DFT results

When rocksalt CrN(001) surface is calculated with r2SCAN, the work function is 3.57 eV.
When orthorhombic Y₂Au₆Cd(310) surface in Immm is calculated with r2SCAN, the work function is 3.88 eV.